We ran DFT (r2SCAN) on a Ga atom (bonded to 4 O; 3.36 Å from the defect) at an O vacancy holding one H (charge -1; as H on metal; the missing O was bonded to 2 Ga and 1 Zn; nearest metals Ga at 1.4 Å, Ga at 2.0 Å, Zn at 2.0 Å, Ga at 3.3 Å and Ga at 3.5 Å) in Ga-Zn-O in the amorphous phase (Ga:Zn at. ratio 1:1) (remark: such values missed their lab check; a learned potential made the glass; metals trap two of the electrons; includes a lasting rearrangement of the glass) and found that its ⁷¹Ga quadrupolar coupling constant C_Q is 18.7 MHz and its EFG tensor asymmetry is 0.48.

We ran LAK on r2SCAN geometries on a Ga atom (bonded to 4 O at 1.81 to 1.85 Å) (the highest in coupling of 3 such) in Ga-Zn-O in the amorphous phase (Ga:Zn at. ratio 5:1) (defect-free, quenched sample 6) (remark: such values missed their lab check; a learned potential made the glass; the sign means little, as η is near 1) and found that its ⁷¹Ga quadrupolar coupling constant C_Q is 14.1 MHz.

We ran HSE06 on r2SCAN geometries on a Ga atom (bonded to 4 O; 2.64 Å from the defect) at interstitial H (charge -1; as H on metal; nearest metals Ga at 1.7 Å, Ga at 1.8 Å, Ga at 2.6 Å, Zn at 2.7 Å and In at 3.1 Å) in amorphous In-Ga-Zn-O (In:Ga:Zn = 1:4:1) (remark: such values missed their lab check; a learned potential made the glass; usually not the lowest form at this charge) and found that its ⁷¹Ga quadrupolar coupling constant C_Q is 12.1 MHz.

When a Ga atom (bonded to 5 O; to 6 O without the defect; 1.83 Å from the defect) at an O vacancy (charge +2; the missing O was bonded to 3 Ga; nearest metals Ga at 1.8 Å, Ga at 2.1 Å, Ga at 2.8 Å, In at 3.1 Å and Ga at 3.5 Å) in amorphous In-Ga oxide (In:Ga = 1:2) is calculated with DFT (r2SCAN) (remark: such values missed their lab check; a learned potential made the glass), the ⁷¹Ga quadrupolar coupling constant C_Q is -16.2 MHz and the EFG tensor asymmetry is 0.64.

We ran DFT (r2SCAN) on a Ga atom (bonded to 4 O; 3.73 Å from the defect) at an O vacancy holding one H (charge +1; as H on metal; the missing O was bonded to 2 Ga and 1 Zn; nearest metals Ga at 1.8 Å, Zn at 2.1 Å, Ga at 2.7 Å, Ga at 3.6 Å and Ga at 3.6 Å) in Ga-Zn-O in the amorphous phase (Ga:Zn at. ratio 2:1) (remark: such values missed their lab check; a learned potential made the glass) and found that its ⁷¹Ga quadrupolar coupling constant C_Q is 20.3 MHz and its EFG tensor asymmetry is 0.12.

We ran HSE06 on r2SCAN geometries on a Ga atom (bonded to 4 O; 3.93 Å from the defect) at interstitial H (charge -1; as H on metal; nearest metals Ga at 1.6 Å, In at 2.2 Å, Zn at 2.6 Å, Zn at 2.7 Å and Ga at 3.6 Å) in amorphous In-Ga-Zn-O (In:Ga:Zn = 1:1:2) (remark: such values missed their lab check; a learned potential made the glass; usually not the lowest form at this charge; includes a lasting rearrangement of the glass; the sign means little, as η is near 1) and found that its ⁷¹Ga quadrupolar coupling constant C_Q is 8.2 MHz.

When a Ga atom (bonded to 5 O; to 4 O without the defect; 2.63 Å from the defect) at interstitial H (charge -1; as H on metal; nearest metals Ga at 1.7 Å, Ga at 1.8 Å, Ga at 2.6 Å, Ga at 2.9 Å and Ga at 3.2 Å) in Ga₂O₃ with an amorphous structure is calculated with DFT (r2SCAN) (remark: such values missed their lab check; a learned potential made the glass; usually not the lowest form at this charge), the ⁷¹Ga quadrupolar coupling constant C_Q is 12.9 MHz and the EFG tensor asymmetry is 0.83.

We ran r2SCAN with semicore states on a Ga atom (bonded to 4 O at 1.84 to 1.95 Å) in amorphous In-Ga-Zn-O (In:Ga:Zn = 2:3:1) (defect-free, quenched sample 6) (remark: such values missed their lab check; a learned potential made the glass) and found that its ⁷¹Ga quadrupolar coupling constant C_Q is 19.0 MHz.